DFT results

Compound & Space group & Functional & Formation energy [eV/atom] \\
\hline
CuF3 & R-3c & DFT (r2SCAN) & -1.66 \\
Na₂Sr₃O₄ & R-3m & r²SCAN+rVV10 & -2.48 \\
MgBeSi & P6₃/mmc & DFT (r2SCAN) & 0.01 \\
Cs₂I₃Br & C2/m & r²SCAN+rVV10 & -1.27 \\
Pt₅AgP & P4/mmm & r²SCAN+rVV10 & -0.21 \\
NaAg₃Te₄ & Pnma & r²SCAN+rVV10 & -0.24 \\
BaTl₂Bi₂S₂ & R-3m & r²SCAN+rVV10 & -0.86 \\
Hf3ZrSn2C2 & P3m1 & DFT (r2SCAN) & -0.85 \\